First-principles data

HfSc₄MgN₆ in C2/m, no. 12, v_N× by r²SCAN with the RPA's correction -> RPA-corrected E_f(V_N) 3.56 eV
ThCr2Si2-type Ir₂LuSi₂ by r2SCAN -> mass per unit volume 12.78 g/cm³, energy relative to competing phases -76 meV/atom, E_coh 6.71 eV atom⁻¹, DOS at the Fermi level 0.33 per eV per atom
Be₆BN₄ in P3̄m1, no. 164 by r2SCAN -> K0 213 GPa
CdTe in P6422 by r²SCAN+rVV10 -> mass per unit volume 6.45 g/cm³, energy relative to competing phases 74 meV/atom, E_coh 2.34 eV atom⁻¹ [experiment: CdTe (F-43m): cohesive energy = 2.06 eV per atom (heats of formation); CdTe (cubic, F-43m): density = 5.85 g/cm³]
stannic oxide in P2₁/c, no. 14, (101̄)-oriented surface by r²SCAN+rVV10 -> surface energy σ 1.82 J/m²
Os₃CoY₂Si₄ in C222, no. 21, v_Y×, Y-rich by r2SCAN -> energy of formation 5.10 eV
Y₂Ca₆O₉ in P3̄1m, no. 162, (21̄1̄2)-oriented surface by r2SCAN -> ionization potential 4.46 eV
Nb₁₁Ag₃CaO₃₀ in R3, no. 146 by r2SCAN -> net spin moment 0.00 μB per atom
Ti₄AlGe₂AsO₁₆ in Pmma, no. 51, (001)-oriented surface by HSE06, as a correction to r²SCAN -> HSE06-calculated ionization energy (IE) 8.78 eV, HSE06 electron affinity 5.98 eV
Hf₄AsN₄Te in Pmmm, no. 47 by r2SCAN -> shear modulus 58 GPa, E-modulus 151 GPa
Al₂Ir₄Nb₃Sb₃ in P4̄3m, no. 215, (111)-oriented surface by r²SCAN+rVV10 -> surface energy σ 1.97 J/m²
Sb₃AsI₁₂Br₈Cl₂₄ in P1, no. 1 by rev-vdW-DF2 -> mass per unit volume 3.59 g/cm³, energy relative to competing phases 36 meV/atom
Zn₂Rb₂O₃ in P2₁/c, no. 14 by HSE06 -> ΔHf -1.31 eV atom⁻¹
Ru₂Tm₂La₃ in C2/c, no. 15, (111̄)-oriented surface by r2SCAN -> surface energy σ 0.93 J/m²
Ta₂SnO₆ in C2/c, no. 15 by the study of doping limits (r²SCAN, against HSE06's band edges) -> Fermi-level limit for hole doping, measured upward from the top of the valence band 0.73 eV, n-type doping limit below the CBM 0.85 eV
Al₃CuSr in I4mm, no. 107 by r2SCAN -> mass per unit volume 3.81 g/cm³, energy relative to competing phases 21 meV/atom, E_coh 3.59 eV atom⁻¹, DOS at the Fermi level 0.34 per eV per atom